Computed values

boron substituted for silicon at the (011) twin boundary in MnP-structured NiSi (1.51 at/nm² of solute) was studied in RPBE (remark: not checked against measurements), where its most-stable-site segregation energy, bulk NiSi same-site reference, negative when bound equals -0.18 eV.